Computed values

| Compound | Space group | Theory | Remark | Result |
|---|---|---|---|---|
| GaTi4S8 | F-43m | r²SCAN | - | avg. Bader vol. (Ga) 12.9 Å3; avg. Bader vol. (Ti) 9.3 Å3; avg. Bader vol. (S) 25.0 Å3 |
| TlPaCl6 | R-3 | r2SCAN+rVV10 shifted to the HSE06 gap | - | refractive index extrapolated to infinite wavelength 1.87; optical permittivity ε_opt 3.50; n at 589 nm 1.93; optical birefringence (λ → ∞) 0.005; birefringence at a wavelength of 589 nm 0.003; Abbe number 21 |
| SrLaAgTe2Se | Cmcm | r2SCAN+rVV10 | - | La-site Vzz -2.17 ×10²¹ V/m²; ηQ(La) 0.57; modulus of the lanthanum nuclear quadrupole coupling e²Qq/h 10.8 MHz; highest La NQR frequency 2.23 MHz; Te-site Vzz 16.4 ×10²¹ V/m²; ηQ(Te) 0.13 |
| Nb4GaC2N | P-6m2 | r²SCAN | - | N-site Vzz -0.20 ×10²¹ V/m²; ηQ(N) 0.00; modulus of the nitrogen nuclear quadrupole coupling e²Qq/h 0.100 MHz; highest N NQR frequency 0.075 MHz |
| Ba2CdTe2F2 | P-4m2 | HSE06 | - | theoretical bandgap energy 2.61 eV |
| CsFePuCl6 | C2 | r2SCAN+U | - | ΔHf -2.00 eV/atom |
| Nb2NiSeS4 | Cmcm | r2SCAN+rVV10 | - | electronic DOS at the Fermi energy 0.21 per eV per atom |
| ZnAu2O4 | I4_1/amd | r²SCAN | - | energy above the hull (EAH) 91 meV per atom; E_coh 3.33 eV/atom; mass per unit volume 8.76 g/cm^3; formation energy E_f calculated with spin–orbit coupling (SOC) -0.546 eV/atom |
| ZnSc2Te4 | Fd-3m | r2SCAN+rVV10 | - | shear modulus 21.8 GPa; Young's modulus of elasticity 57.6 GPa; Poisson ratio 0.32; mass per unit volume 5.34 g/cm^3; inverse volume compressibility 53.5 GPa; universal anisotropy 0.27 |
| Ni3Pt4Zn | I4/mmm | r²SCAN | - | Ni–Pt nearest-neighbor distance 2.61 Å; Pt–Zn nearest-neighbor distance 2.65 Å |
| CaIr6Ge3Si | P-6m2 | r²SCAN | - | density of states at the Fermi energy including spin-orbit interaction 0.32 per eV per atom |
| SrPb2MnBr8 | P2/m | r2SCAN+U+rVV10 | - | barycentre of the filled part of the Br 4p band referenced to the valence band edge Ev -1.78 eV |
| Ba2CaCuMo2F14 | C2/c | HSE06 | - | theoretical minimum direct energy gap 2.40 eV |
| Nb2MnB2 | Immm | r²SCAN | - | ΔHf -0.62 eV/atom |
| Rb2SmInI6 | R3 | r2SCAN+rVV10 shifted to the HSE06 gap | 4f levels left out | direct-transition absorption onset at α = 1 × 10⁴ cm⁻¹ 3.07 eV; theoretical excess of the optical onset over the energy gap 0.02 eV; direct-transition absorption onset at α = 10 × 10⁴ cm⁻¹ 3.28 eV; optical absorption coefficient for vertical transitions at a wavelength of 589 nm 0.00 per μm; ideal solar conversion efficiency of a 0.5 micron thick PV cell without phonon-assisted absorption 3.6 % |
| Rb3LiCd2F9 | P-3m1 | r²SCAN | - | Cd 4d partial density of states at the Fermi level per eV per Cd atom 0.29; F 2p partial density of states at the Fermi level per eV per F atom 0.25 |
| NiRu3Al4 | Pmmm | r²SCAN | - | CIELAB lightness L* 72; a* 2; b* -2; CIELAB chroma C* 3 |
| AcPtP | P6_3/mmc | r²SCAN | - | ΔHf -1.49 eV/atom |
| hexagonal CsNiF3 | P63/mmc | r2SCAN+U | - | avg. Bader vol. (Cs) 34.5 Å3; avg. Bader vol. (Ni) 8.7 Å3; avg. Bader vol. (F) 14.9 Å3 |
| TiFe3Co4 | Pmmm | r²SCAN | - | ΔHf -0.24 eV/atom |
| Ti5NbZn6 | Immm | r²SCAN | - | volume per atom 15.4 A^3/atom |
| Mn2Cm3Sb3O14 | R-3m | r2SCAN+U | - | me* 0.36 m_0 |
| TlCrGeCl6 | P312 | r2SCAN+U+rVV10 | - | magnetic moment 0.00 Bohr magnetons per atom |
| La3CuN | Pnma | r²SCAN | - | avg. Bader vol. (La) 25.7 Å3; avg. Bader vol. (Cu) 31.3 Å3; avg. Bader vol. (N) 15.7 Å3 |